Computed values

monoclinic FePS (0 1 0) [P2_1/c], outermost layer PS, subsurface 2 Fe by DFT (r2SCAN) -> E_surf 1.45 J m⁻²